Relaxed structures from a DFT study of a Ga vacancy near the interface of Si3N4 on the polar faces of Al0.25Ga0.75N

They can include metastable forms and reference structures, such as a clean host or a free molecule. Learned potentials proposed many of the starting structures, and made any amorphous part.

A periodic cell (Al40Ga109H42N292Si100, charge -3), relaxed in HSE06:
583
Lattice="11.0371 11.4701 0 -11.9201 11.4701 0 -0.3003 -0.2072 23.7841" pbc="T T T"
H -4.186 10.323 0.021
H 7.284 10.331 0.003
N 0.04 6.634 0.532
N -1.721 12.672 0.473
N 9.758 12.673 0.461
N -0.401 18.101 0.523
N -2.304 4.412 0.674
N -2.748 15.879 0.669
N 0.752 3.525 0.828
N 2.121 8.902 0.845
N -0.916 9.684 0.83
N -7.171 11.078 0.765
N 4.304 11.077 0.766
N -4.929 13.45 0.793
N 6.55 13.453 0.782
N -8.088 14.187 0.825
N 3.392 14.185 0.83
N 0.311 14.993 0.832
N -5.832 16.497 0.758
N 5.652 16.497 0.764
N 1.686 20.371 0.827
N -1.356 21.153 0.805
N 3.099 5.808 0.947
N -3.172 7.375 0.92
N -6.232 8.042 0.91
N 5.238 8.041 0.899
N -10.282 11.887 0.924
N 2.665 17.275 0.934
N -3.616 18.843 0.902
N -4.008 10.423 1.007
N 7.47 10.425 0.988
N 1.195 11.888 0.95
Ga 8.3 13.968 1.248
Al 0.409 1.676 1.349
Ga -1.338 7.86 1.341
Al -2.228 10.973 1.326
Al 9.253 10.967 1.313
Ga -3.181 13.973 1.253
Ga -1.78 19.334 1.33
Ga -0.526 4.87 1.397
Ga -3.643 5.575 1.447
Ga 1.79 7.051 1.378
Al 0.839 10.193 1.428
Ga -5.384 11.747 1.431
Ga 6.1 11.749 1.424
Ga -8.562 12.363 1.435
Ga 2.921 12.365 1.44
Al -0.034 13.151 1.36
Ga -6.233 14.661 1.401
Ga 5.25 14.659 1.403
Ga -0.969 16.345 1.392
Ga -4.086 17.047 1.438
Ga 1.353 18.522 1.367
Al 0.398 21.662 1.413
Ga 2.581 4.097 1.459
Al 4.761 6.269 1.452
Ga -4.492 8.633 1.549
Ga 6.986 8.634 1.528
Ga -7.58 9.331 1.494
Ga 3.902 9.33 1.496
Ga 2.142 15.571 1.458
Al 4.321 17.739 1.454
N -2.688 2.519 3.241
N -2.252 10.941 3.238
N 9.228 10.939 3.214
N 0.361 1.76 3.251
N -0.514 4.849 3.304
N -1.375 7.844 3.295
N 0.861 10.079 3.331
N -0.082 13.228 3.271
N -3.129 13.989 3.252
N -0.957 16.314 3.295
N 1.299 18.582 3.344
N -1.816 19.311 3.272
N 0.424 21.548 3.306
N 2.576 4.058 3.4
N -3.652 5.549 3.365
N -6.652 6.329 3.369
N 4.824 6.33 3.366
N 1.733 7.114 3.369
N 6.941 8.616 3.423
N -7.577 9.324 3.41
N 3.896 9.324 3.415
N -5.395 11.678 3.373
N 6.084 11.68 3.359
N -8.425 12.427 3.37
N 3.052 12.428 3.381
N -6.26 14.793 3.352
N 5.223 14.792 3.355
N 2.136 15.528 3.399
N -4.097 17.015 3.351
N -4.53 8.615 3.453
Al 3.043 5.829 3.929
Ga -0.932 9.651 3.938
Ga -10.236 11.914 3.926
Ga 1.247 11.921 3.927
Ga -1.822 12.719 3.948
Ga 9.662 12.708 3.94
Ga -4.924 13.487 3.939
Ga 6.562 13.48 3.941
Al 2.598 17.305 3.931
Ga -1.368 21.12 3.945
Ga 0.804 3.514 3.97
Ga -2.275 4.283 3.958
Ga -0.032 6.606 3.997
Ga -3.149 7.342 3.986
Al -6.268 8.082 4.02
Al 5.22 8.082 4.014
Al 2.142 8.856 4.001
Ga -4.03 10.438 3.979
Ga 7.458 10.432 3.97
Ga -7.142 11.144 4.046
Ga 4.351 11.146 4.04
Ga -8.019 14.222 3.996
Ga 3.464 14.229 3.995
Ga 0.361 14.999 3.971
Ga -2.716 15.767 3.958
Al -5.83 16.529 3.977
Al 5.647 16.527 3.981
Ga -0.47 18.082 3.987
Ga -3.592 18.818 3.967
Al 1.694 20.325 3.998
N 2.998 5.846 5.848
N 2.567 17.309 5.847
N -1.374 1.236 5.866
N 0.776 3.552 5.916
N -2.225 4.303 5.899
N -5.367 5.042 5.862
N -0.031 6.564 5.942
N -3.142 7.363 5.916
N -6.283 8.129 5.892
N 5.186 8.13 5.886
N -9.304 8.836 5.872
N 2.163 8.855 5.899
N -0.944 9.655 5.885
N 7.411 10.448 5.891
N -4.057 10.458 5.925
N -10.228 11.943 5.864
N 1.254 11.933 5.893
N -1.823 12.702 5.895
N -4.932 13.431 5.903
N 6.551 13.426 5.901
N -8.025 14.221 5.928
N 3.458 14.22 5.931
N 0.337 15.013 5.917
N -2.665 15.777 5.9
N -5.814 16.514 5.854
N -0.449 18.016 5.903
N -3.605 18.83 5.872
N -1.382 21.119 5.863
N -7.115 11.13 5.988
N 4.367 11.13 5.982
Ga -2.7 2.481 6.531
Ga 2.57 4.05 6.526
Al -0.495 4.8 6.528
Ga -3.601 5.554 6.507
Ga -6.705 6.322 6.525
Ga 4.779 6.325 6.518
Al 1.724 7.095 6.495
Ga -1.366 7.875 6.539
Ga -4.509 8.644 6.513
Ga 6.988 8.648 6.507
Al -7.602 9.36 6.544
Al 3.901 9.366 6.528
Ga -2.27 10.923 6.548
Al -5.382 11.686 6.54
Al 6.121 11.673 6.546
Ga -3.158 13.983 6.521
Ga -6.255 14.736 6.539
Ga 5.236 14.724 6.543
Ga 2.13 15.526 6.531
Al -0.93 16.29 6.538
Ga -4.041 17.051 6.514
Al 1.277 18.571 6.494
Ga 0.384 1.725 6.56
Ga -10.656 10.142 6.611
Ga 0.834 10.149 6.553
Ga 9.221 10.904 6.592
Ga -8.49 12.429 6.587
Ga 3.018 12.435 6.572
Ga -0.055 13.215 6.564
Ga -1.808 19.342 6.555
N -0.486 4.804 8.421
N -3.649 5.568 8.44
N 1.725 7.103 8.383
N 6.934 8.624 8.442
N -7.51 9.312 8.421
N 3.917 9.332 8.417
N -10.413 10.26 8.444
N 9.076 11.04 8.428
N -5.38 11.69 8.439
N 6.051 11.694 8.439
N -0.905 16.218 8.425
N -4.122 17 8.435
N 1.295 18.559 8.378
N -1.871 19.162 8.377
N 0.429 1.717 8.521
N -2.722 2.545 8.459
N 2.614 4.024 8.484
N -6.644 6.312 8.481
N 4.82 6.322 8.476
N -1.368 7.916 8.479
N -4.517 8.626 8.454
N 0.846 10.191 8.524
N -2.265 10.918 8.496
N -8.467 12.518 8.538
N 2.971 12.475 8.53
N -0.023 13.158 8.529
N -3.162 13.974 8.458
N -6.288 14.763 8.493
N 5.194 14.756 8.496
N 2.178 15.476 8.487
Ga -2.279 4.315 9.037
Ga -0.035 6.604 9.028
Ga -3.16 7.363 9.023
Al -6.246 8.088 9.035
Al 5.236 8.097 9.029
Ga -7.192 11.127 9.048
Ga -2.713 15.806 9.016
Ga -0.503 18.112 9.016
Ga -3.57 18.848 9.007
Ga -1.383 1.19 9.089
Ga 0.843 3.509 9.123
Al -5.368 5.032 9.053
Ga 3.024 5.823 9.09
Ga -9.366 8.889 9.101
Ga 2.159 8.86 9.111
Ga -4.055 10.412 9.081
Ga 7.464 10.415 9.065
Ga 4.31 11.141 9.071
Ga -1.833 12.714 9.106
Ga -4.941 13.476 9.088
Ga 6.56 13.455 9.085
Al -8.015 14.246 9.107
Al 3.461 14.231 9.104
Ga 0.405 14.983 9.131
Al -5.813 16.508 9.052
Ga 2.57 17.299 9.091
Ga -0.919 9.698 9.191
Al -10.203 11.896 9.155
Al 1.275 11.925 9.169
N -5.346 5.005 10.949
N -3.131 7.385 10.934
N -6.256 8.085 10.927
N 5.215 8.094 10.921
N -2.721 15.789 10.948
N -5.787 16.486 10.946
N -3.565 18.87 10.93
N -1.394 1.324 11.044
N -2.281 4.321 10.967
N 2.968 5.854 11.04
N -0.015 6.65 10.955
N -4.039 10.41 11.044
N 7.435 10.421 11.047
N -7.206 11.053 11.003
N 4.267 11.054 11.017
N 3.462 14.239 11.006
N -8.002 14.259 11.015
N 2.525 17.318 11.045
N -0.454 18.128 10.954
N 0.828 3.516 11.122
N -9.294 8.818 11.091
N 2.179 8.813 11.083
N 1.246 11.926 11.095
N -10.196 11.962 11.113
N -1.849 12.769 11.052
N -4.879 13.454 11.063
N 6.602 13.455 11.066
N 0.38 14.969 11.133
N -0.92 9.759 11.213
Ga -0.507 4.867 11.523
Ga -0.949 16.365 11.507
Al 0.362 1.717 11.638
Al -2.68 2.57 11.583
Ga -3.615 5.619 11.585
Ga -6.698 6.274 11.557
Ga 4.792 6.283 11.553
Ga -1.378 7.904 11.605
Ga -4.494 8.598 11.57
Ga 7.007 8.611 11.559
Al -7.56 9.265 11.595
Al 3.934 9.272 11.597
Ga 9.205 11 11.632
Ga -5.449 11.635 11.577
Ga 6.047 11.635 11.598
Al -0.087 13.189 11.646
Al -3.13 14.06 11.567
Ga -6.233 14.722 11.632
Ga 5.235 14.698 11.617
Ga -4.041 17.116 11.566
Ga -1.795 19.463 11.576
N -1.33 21.275 11.568
Al 1.673 7.077 11.675
Ga -2.347 11.034 11.75
Ga 3.041 12.441 11.705
Ga -8.419 12.452 11.67
Al 1.22 18.567 11.673
Ga 2.604 4.068 11.775
Ga 2.159 15.538 11.776
Ga -10.562 10.139 11.852
Ga 0.944 10.125 11.86
H 0.25 1.592 13.226
H -0.205 12.975 13.226
H 3.259 12.603 13.295
H -7.994 12.664 13.31
N -2.553 2.95 13.4
N -5.825 11.442 13.407
N 5.639 11.506 13.437
N -2.976 14.407 13.378
N -0.681 5.201 13.458
N -3.398 5.772 13.504
N -6.462 6.095 13.459
N 4.988 6.112 13.458
N -1.487 7.816 13.502
N -4.497 8.274 13.461
N 6.972 8.265 13.456
N -1.12 16.646 13.45
N -3.871 17.212 13.496
N -1.948 19.214 13.503
N 1.391 7.159 13.552
N -7.41 8.668 13.565
N 4.05 8.695 13.559
N 0.949 18.628 13.562
N 2.945 4.276 13.661
N -6.347 14.627 13.721
N 5.116 14.614 13.731
N 2.5 15.747 13.665
N 1.565 9.835 13.822
N -2.91 11.474 13.81
H -0.017 4.537 13.877
Si -2.328 4.564 13.933
H -7.208 9.606 13.942
H 4.262 9.63 13.942
N -9.827 9.849 13.861
N 8.533 11.526 13.863
H 6.088 14.86 13.946
Si -2.771 16.029 13.913
H -0.462 15.972 13.855
Si -3.083 7.41 14.008
Si -5.99 7.607 14.042
Si 5.484 7.616 14.036
H -5.382 14.866 13.965
Si -3.531 18.856 13.998
Si -0.216 6.839 14.114
Si -0.664 18.295 14.105
Si -7.371 16.122 14.205
Si 4.103 16.119 14.212
H 0.442 2.663 14.296
Si 2.381 8.353 14.312
H 9.296 10.991 14.309
H 0.006 14.11 14.311
Si 1.946 19.817 14.322
H -2.173 10.984 14.36
Si -6.395 12.791 14.375
Si -4.538 11.198 14.485
Si 6.94 11.22 14.509
Si 5.149 12.833 14.455
Si -3.108 13.196 14.561
Si 8.378 13.196 14.586
N 0.553 3.392 15.017
N 0.112 14.841 15.025
Si 2.172 3.902 15.123
Si -10.564 10.598 15.119
Si 0.891 10.606 15.116
N -4.7 12.858 15.116
Si 1.727 15.373 15.127
N 6.781 12.889 15.179
N -10.403 12.278 15.384
N 1.075 12.277 15.389
N -0.811 10.653 15.539
N -1.234 22.11 15.541
N -2.267 4.33 15.604
N -2.722 15.786 15.587
N -3.013 7.86 15.718
N -8.556 14.207 15.707
N 2.921 14.212 15.715
N -3.471 19.314 15.718
N -1.388 1.845 15.787
N -5.787 7.648 15.76
N 5.676 7.657 15.754
N -4.894 10.182 15.79
N 6.566 10.184 15.794
N -7.28 11.926 15.763
N 4.199 11.941 15.781
N -1.843 13.306 15.77
N -0.386 6.793 15.871
N -7.223 16.302 15.944
N -0.831 18.249 15.872
Si -0.861 3.46 16.028
N -8.668 8.032 16.026
N 2.798 8.053 16.011
Si -1.316 14.927 16.021
N 4.251 16.306 15.95
Si -0.108 0.801 16.125
Si -0.553 12.284 16.131
Si -8.906 12.645 16.144
H -2.417 5.126 16.206
Si 2.574 12.652 16.15
H -2.882 16.584 16.184
N 1.945 5.253 16.258
Si -4.447 8.593 16.286
Si 7.026 8.593 16.28
N 1.496 16.715 16.264
Si -1.673 7.586 16.749
Si 4.364 7.935 16.746
Si -2.119 19.051 16.737
Si -7.102 7.927 16.752
N -10.184 10.037 16.777
N 1.277 10.03 16.758
Si -6.219 10.868 16.765
Si 5.254 10.869 16.776
Si -7.39 14.809 16.831
Si 4.085 14.817 16.843
H -5.536 13.499 16.892
H 5.953 13.52 16.914
Si 0.489 5.751 17.006
Si 0.04 17.219 17.004
Si 3.441 5.392 17.052
Si 2.992 16.868 17.056
Si -0.372 10.207 17.155
Si -0.8 21.67 17.155
Si -8.964 9.156 17.449
Si 2.502 9.164 17.446
N -7.229 9.572 17.388
N 4.233 9.578 17.389
N -0.413 4.219 17.472
N -0.866 15.68 17.467
N -6.238 13.82 17.566
N 5.24 13.832 17.582
H -4.67 6.054 17.698
H -5.113 17.526 17.693
N -1.18 8.919 17.794
N -9.333 12.829 17.792
N 2.139 12.832 17.796
N -1.619 20.382 17.788
N -0.15 0.315 17.863
N -2.079 6.438 17.946
N -0.596 11.792 17.863
N -2.521 17.906 17.944
N 4.048 6.704 17.95
N -4.396 8.771 18.006
N 7.073 8.773 18.002
N -5.077 11.593 18.029
N 6.397 11.595 18.034
N 3.618 18.169 17.96
N 3.499 4.005 18.059
N 3.052 15.481 18.067
H -9.91 12.1 18.184
H 1.565 12.105 18.192
N 0.601 6.748 18.443
N 0.162 18.211 18.445
H -3.172 13.613 18.505
H 8.321 13.615 18.485
Si -3.991 17.47 18.645
Si -3.549 5.997 18.65
Si -4.115 10.363 18.727
Si 7.362 10.363 18.725
Si -9.249 14.204 18.793
Si 2.227 14.208 18.799
Si -1.417 3.894 18.905
Si -1.866 15.364 18.902
N -1.833 2.212 18.983
Si -6.015 12.753 18.998
Si 5.464 12.755 19.006
N -2.281 13.682 18.987
N -3.125 4.435 19.2
Si -0.913 6.517 19.228
N -9.365 8.84 19.192
N 2.103 8.847 19.187
N -3.572 15.905 19.195
Si -1.355 17.986 19.225
Si -1.117 0.686 19.272
Si -1.563 12.16 19.279
N -2.507 10.675 19.358
N 8.971 10.673 19.354
Si -1.374 9.302 19.49
Si -1.815 20.768 19.481
Si -4.98 8.129 19.567
Si 6.496 8.129 19.562
Si 4.268 6.284 19.667
Si 3.83 17.75 19.673
N 1.296 3.036 19.821
Si 1.599 7.268 19.788
N -6.941 11.414 19.808
N 4.534 11.415 19.809
N 0.851 14.504 19.825
Si 1.159 18.734 19.789
N -0.551 4.983 19.935
N -0.996 16.45 19.932
N -8.117 13.772 19.985
N 3.362 13.774 19.989
N -6.502 16.381 20.024
N 4.981 16.379 20.032
N 2.56 5.864 20.127
N -3.982 6.865 20.101
N -6.584 7.928 20.125
N 4.89 7.929 20.118
N 2.12 17.331 20.131
N -4.427 18.336 20.096
N -1.583 7.778 20.172
N -4.842 9.758 20.168
N 6.633 9.758 20.165
N -5.531 13.962 20.214
N 5.951 13.959 20.223
N -2.025 19.247 20.17
Si -4.376 4.058 20.294
Si -4.821 15.531 20.289
N -0.029 9.894 20.442
Si -9.761 10.063 20.42
Si 1.716 10.066 20.424
N -9.783 11.79 20.36
N 1.693 11.792 20.361
N -0.469 21.361 20.434
Si 1.122 4.661 20.467
Si 0.676 16.131 20.466
Si -6.696 9.747 20.649
Si 4.782 9.748 20.648
Si -7.031 14.843 20.607
Si 4.451 14.841 20.614
Si -8.151 12.207 20.651
Si 3.326 12.209 20.654
Si 1.126 1.602 20.902
Si 0.684 13.074 20.906
H -0.826 22.174 20.949
N -0.492 0.938 20.996
H -0.385 10.709 20.955
N -0.933 12.407 21
Si -2.789 7.376 21.319
Si -3.232 18.846 21.314
H -0.294 19.691 21.348
N 0.694 7.365 21.402
H 0.149 8.225 21.352
N 0.252 18.832 21.4
N -8.337 9.894 21.516
N 3.139 9.893 21.516
Si -4.219 10.094 21.766
Si 7.26 10.094 21.761
N -4.131 4.324 22.032
N -3.547 11.747 22.024
N 7.931 11.748 22.015
N -4.576 15.792 22.027
N 0.77 4.831 22.179
N -1.937 6.032 22.212
N -3.282 8.744 22.172
N 8.195 8.744 22.164
N 5.529 10.154 22.248
N 0.326 16.298 22.178
N -2.381 17.499 22.206
N -5.948 10.155 22.25
N -7.852 12.414 22.328
N 3.624 12.412 22.33
N -7.414 15.116 22.263
N 4.068 15.113 22.269
Si -1.668 1.255 22.378
N 1.667 2.303 22.387
N -1.371 3.037 22.376
H -6.014 6.135 22.392
H 5.467 6.137 22.386
H -4.348 12.288 22.363
H 7.13 12.289 22.357
Si -2.109 12.725 22.384
N 1.226 13.77 22.392
N -1.813 14.504 22.38
Si -0.17 6.241 22.497
Si -0.613 17.709 22.494
Si -2.522 4.405 22.689
Si -2.966 15.875 22.685
Si -7.427 10.833 22.804
Si 4.051 10.831 22.804
Si -6.159 16.218 22.792
Si 5.322 16.217 22.797
Si 0.367 3.351 22.893
Si -8.5 13.885 22.892
Si 2.98 13.883 22.897
Si -0.074 14.82 22.896
H 1.887 8.684 23.61
H -1.264 9.46 23.592
H 1.458 20.153 23.593
H -1.705 20.929 23.568
H -3.526 7.33 23.695
H -6.501 7.885 23.676
H 4.959 7.882 23.665
H -3.968 18.793 23.677
